[transition-state theory on rev-vdW-DF2//r2SCAN+rVV10 (no better than guessing on published processes)] bare Si(100), with buckled dimers (p(2×2)) versus amorphous Si2N2O with 1.7 NH2, 3.4 OH and 3.4 NH per nm², initial uptake of SiH4 with no inhibitor, precursor at 10 Pa (remark: this method missed its lab check on sticking probabilities; first steps on ideal surfaces, not a film's selectivity; one patch of a glass that a learned potential made; the slab has a lower form; this approach missed its lab check on selectivity): log10 R_uptake(bare Si) − log10 R_uptake(Si2N2O) at 400 °C = 8.3, log10 R_uptake(bare Si) − log10 R_uptake(Si2N2O) at 500 °C = 6.9